| Crystal | Symmetry | Case | Method | Remark | Result |
|---|---|---|---|---|---|
| SiO2 (silicon dioxide) | P42/mnm, no. 136 | rutile-type, [100] uniaxial tension, all other stress components relaxed | r2SCAN | not checked against measurements; in r2SCAN an instability sets in before the peak | engineering tensile strain at peak stress 20 % |
| ferroelectric orthorhombic hafnium dioxide | - | Hf-site W (WHf), spin state with total moment 1 μB for defect charge +1 and 2 μB for defect charge 0 | HSE06 | from an extrapolated curve; such barriers missed their lab check, and real ones can be far lower | hole capture barrier Eb (classical, CCD, initial charge state q = 0) 1.75 eV |
| 5-atom Fe nucleus on an Ir(111) substrate | - | lowest-energy isomer identified, without surface reaction | RPBE | the same calculation in r2SCAN+rVV10 missed its lab check | Eb = [n E_adatom/slab − E_cluster/slab − (n − 1) E_slab]/n 0.15 eV; detachment energy of one atom to an isolated adatom 0.29 eV; E_f/atom, referenced to the bulk metal 0.34 eV; Eb/n relative to isolated gas-phase atoms (positive = bound) 3.93 eV; fragmentation energy into adsorbed clusters of 3 and 2 atoms 0.53 eV |
| a-In-Ga-O (cation ratio In:Ga = 3:1) | - | 13 O atoms (those within 4 Å of the defect) at an O vacancy (charge +2; the missing O was bonded to 4 In; nearest metals In at 2.2 Å, In at 2.4 Å, In at 2.7 Å, In at 2.7 Å and In at 3.3 Å) | r2SCAN | not checked against measurements; a learned potential made the glass; includes a lasting rearrangement of the glass; without the cell's charged background, about 0.2 eV higher per unit of positive charge | initial-state contribution to the mean oxygen 1s binding-energy shift from the same atoms in the absence of the defect 0.04 eV |
| solid Mg(C8H20N2)(hfac)2 (C8H20N2 has SMILES CCN(CC)CCN(C)C) | - | molecular crystal, space group P21/c, 4 formula units per primitive cell, an ordered model of a disordered crystal | r2SCAN-D4//rev-vdW-DF2 | the same calculation in rev-vdW-DF2 missed its lab check on differences between like compounds | enthalpy of sublimation at 298 K 108.4 kJ mol⁻¹ |
| clean W(110) surface | - | one impact of a neutral 25 eV Ne atom, 0° off-normal, 0 K slab, initial line of flight 0.87 Å from W in the top layer and 0.84 Å from W at z = 2.1 Å, depth z positive into the slab from the outermost host atom | r2SCAN molecular dynamics | one trajectory, not a mean | kinetic energy of the projectile at t = 25.1 fs 12.59 eV; kinetic energy of the projectile at t = 30.9 fs 13.63 eV; kinetic energy of the projectile at t = 41.6 fs 17.60 eV; kinetic energy of the projectile at t = 51.4 fs 18.79 eV; kinetic energy of the projectile at t = 56.3 fs 18.91 eV; kinetic energy of the projectile at t = 65.9 fs 18.92 eV |
| monoclinic ZrO2 | P21/c | Y on Zr's site next to a vacancy of O, in its lowest form at each charge | r2SCAN | not checked against measurements | P_min (q = -1, EF at VBM), lowest principal value of the elastic dipole tensor Pij (P > 0 for expansion) 3.6 eV; intermediate principal value of the force dipole tensor (elastic dipole, positive for dilation of the crystal) in the -1 charge state, EF at the valence band top 5.0 eV; most positive principal value of the elastic dipole tensor for charge state -1, Fermi level pinned at the VBM (positive for an expansive defect) 9.4 eV |
| 4H-carborundum | - | complex formed by Si-site Sc and Si-site vanadium, 4H polytype, charge -1, spin 1/2, on the quasi-cubic site of Si and the quasi-cubic site of Si, about C1 symmetry, nucleus: Sc with 4 C at 2.10 to 2.14 Å, part of the defect, 3.09 Å from the atom with the most spin | DD-PBE0 on HSE06 geometries | not checked against measurements | scandium-45 quadrupole coupling constant (QCC) -7.60 MHz |
| Si (elemental silicon) | - | In–Pt defect pair (InSi–PtSi), charge 0, spin 1/2, about Cs symmetry, nucleus: In with 3 Si at 2.54 to 2.55 Å and 1 Pt at 2.63 Å, part of the defect, 3.95 Å from the atom with the most spin | r2SCAN on HSE06 geometries | the isotropic part lacks core polarization; in a test radical the isotropic part was over 25% off the all-electron value | ¹¹⁵In isotropic hyperfine constant -75.7 MHz; ¹¹⁵In dipolar hyperfine coupling T (A∥ = A_iso + 2T) 7.09 MHz |
| amorphous InGaZnO4 surface carrying 6.9 × 10¹⁴ OH/cm² | - | band of the bend of OH bonded to Ga and In (one mode per cell) at the reacting site after the step O-H* + O-SiH2(NHtBu)* → (O)2SiH2* + tBuNH2 (earlier: SiH2(NHtBu)2 binds at O-H and loses NHtBu as tBuNH2), lateral cell size 1.2 nm² | PBEsol | such values missed their lab check in r2SCAN+rVV10; one small patch, and a learned potential made the glass; the product may have lower forms | harmonic vibrational wavenumber ν̃ 924 cm-1 |
| clean Mo(110) surface | - | band of the antisymmetric C-H stretch of CH3 bonded to N (2 modes per cell) at the reacting site before the step NMe2* → MeN=CH2* + H* (earlier: NMe2 is adsorbed alone), lateral cell size 1.1 nm² | PBEsol | - | avg. bond length (stretching bonds) 1.109 Å |
| InF3(01-12) | - | reaction In(SCH3)* + F* + CH3SH(g) → In(SCH3)2* + HF(g) at a top In atom (originally bonded to 6 F), 1.17 nm² cell | RPBE//r2SCAN+rVV10 | not checked against measurements | ligand uptake energy (negative = exothermic) 0.40 eV |